Crystal; Symmetry; Functional; Remark; Calculated band gap [eV]
monoclinic Nd2GeO4; C2/m, no. 12; r²SCAN; 4f levels left out; 1.5
orthorhombic Na3NbSe4; Fdd2, no. 43; r²SCAN+rVV10; -; 2.0
RaWS4; P4/nbm; DD-RSH-CAM with spin-orbit coupling; -; 2.9
monoclinic AgAu2Sc2InO6; C2/m, no. 12; G0W0 with spin-orbit coupling; -; 3.0